Formula	Space group	Case	Method	Remark	Largest principal value of the lattice thermal conductivity tensor at 300 K (HSE06, phonon BTE) [W m-1 K-1]	Direction-averaged LTC in the isotopically pure limit at 300 K (phonon BTE at the HSE06 level) [W m-1 K-1]	κph(300 K) along a from HSE06 Boltzmann transport calculations [W m-1 K-1]	κ_lat along the b axis at 300 K from the phonon Boltzmann equation in HSE06 [W m-1 K-1]	HSE06 lattice thermal conductivity κ_lat in the c direction at 300 K from the phonon Boltzmann equation [W m-1 K-1]
orthorhombic ScAsS	Pnma, No. 62	temperature: 300	HSE06	without scattering by electrons, k-mesh untested	12.15	8.98	3.69	12.15	11.00